[an independent-particle absorption spectrum (r2SCAN+rVV10, shifted to HSE06's gap)] monoclinic As3Cs2P4Tl [Cc], gap: HSE06, wavelength: 589, thickness: 500: calculated absorption onset offset E_onset − Eg = 0.16 eV, n at 589 nm = 3.09, birefringence at 589 nm = 0.422
[optB86b-vdW] Nb4As3Te2 [R3m]: E_form = -0.58 eV per atom
[r2SCAN+U] monoclinic O3TiV [C2/m]: E_form = -2.86 eV per atom
[HSE06] InAl3N4 [P63mc]: net magnetic moment μ = 0.00 μB/atom
[r2SCAN, harmonic] rhombohedral CuGeRu5V3 [R3m], element: Ge: RMS displacement of Ge along one axis at 298 K (r2SCAN) = 0.062 angstrom
[r²SCAN] orthorhombic Al2Fe7SiTi2 [Immm], (011) slab: specific surface energy = 2.43 J/m2
[r2SCAN with spin-orbit coupling] orthorhombic In4STe2 [P21212], temperature: 300, doping: 19: transport effective mass at an electron density of 10¹⁹ cm⁻³ and 300 K = 0.21 mₑ, power factor S²σ at optimal electron doping at 300 K for a relaxation time of 10 fs = 1.9 μW/(cm K²), n-type PF_max (best axis, 300 K, τ = 10 fs) = 2.2 μW/(cm K²), transport effective mass at a hole density of 10¹⁹ cm⁻³ and 300 K = 0.99 mₑ, maximum p-type power factor at 300 K (τ = 10 fs) = 4.5 μW/(cm K²), doping-optimized p-type power factor along the most favorable axis at 300 K for a 10 fs scattering time = 6.8 μW/(cm K²)
[Boltzmann equation in r2SCAN+rVV10] skippenite (Bi2Se2Te) [R-3m]: relative coherence contribution to the lattice thermal conductivity at 300 K (BTE, r2SCAN) = 7.02 %, max-to-min anisotropy ratio of the phonon thermal conductivity at 300 K from r²SCAN BTE calculations = 2.75, smallest principal value of the lattice thermal conductivity tensor at 300 K from the Boltzmann transport equation with r²SCAN = 0.79 W/(m·K), r2SCAN BTE mode-averaged phonon linewidth normalized by frequency at 300 K = 3.41 %, average lattice thermal conductivity at 300 K from the Boltzmann transport equation with r2SCAN = 1.71 W/(m·K) [experimental value: thermal conductivity 1.45 W/(m K) (total, n-type)]
[r²SCAN] orthorhombic BNV3 [Cmcm]: bulk modulus B = 247 GPa
[Meep, on r2SCAN with the gap of HSE06] SrHfS3 [R-3]: polarization extinction ratio (PER) of the wire grid at 193 nm = 40.1 dB, wire-grid transmittance T at λ = 193 nm = 26 %
[r²SCAN] zinc aluminate spinel, (100) slab (remark: may be polar): specific surface energy = 2.29 J/m2
[r²SCAN] hexagonal BCa3O3Sb [P63/mmc]: average volume per atom = 18.2 Å³/atom
[r²SCAN] tetragonal Al8BeO16Zn3 [P-4m2], (210) slab: specific surface energy = 1.94 J/m2
[HSE06] hexagonal Mo3N4Ti [P-6m2]: calculated VBM–CBM gap = 0.00 eV
[r2SCAN+rVV10] tetragonal ordered Sn0.5Ge0.5Se2 [I-4]: E_form = -0.34 eV per atom
[r2SCAN, quasi-harmonic to first order] cubic Ca6O8Zr [Fm-3m]: r2SCAN-calculated average linear thermal expansivity at T = 300 K = 11.3 10⁻⁶/K, mean linear CTE (300–1000 K, r2SCAN) = 12.6 10⁻⁶/K, mode-averaged Grüneisen parameter at 300 K calculated with the r²SCAN functional = 1.52, r2SCAN thermal pressure coefficient at 300 K = 3.55 MPa/K
[r²SCAN] Na3Pd [Pnma]: E_form = -0.01 eV per atom
[r2SCAN+rVV10] monoclinic SSe5 [C2/c]: density ρ = 4.27 g/cm^3, formation energy ΔEcp relative to the most competing phases = 40 meV per atom, cohesion energy = 2.72 eV per atom
[r²SCAN] tetragonal BeSb4Zn [P41], temperature: 300: lattice thermal conductivity κL in the c direction at 300 K from the phonon BTE with the r2SCAN functional = 8.14 W/(m·K)
[HSE06] tetragonal Ge7O16Ti [P-4]: E_form = -1.86 eV per atom
[HSE06] Pb2ThZrO6 [Pmma]: average volume per atom = 16.4 Å³/atom
[r2SCAN's bands fitted to HSE06's (with spin-orbit coupling)] orthorhombic tungsten silicide [C222], temperature: 600, bands: hse06, doping: 20: HSE06+SOC band gap of the bands used (negative for band overlap) = -0.16 eV
[r²SCAN] monoclinic Al2GeO5 [C2/c]: E_form = -2.73 eV per atom
[HSE06] Ge7SiO16 [Cmmm]: net magnetic moment μ = 0.00 μB/atom